Computed values

crystal & symmetry & system & method & result \\
\hline
La-Co-Al compound LaCoAl & P2$_1$/c & - & r2SCAN+rVV10 & E$_{form}$ -0.30 eV/atom \\
corundum-type In$_2$O$_3$ & R-3c & In-site Au, Au doping level: 6.25% & N12 & net spin magnetic moment per cell 1.999 μ_B; largest single-site spin moment (m$_{max}$) 0.792 μ_B \\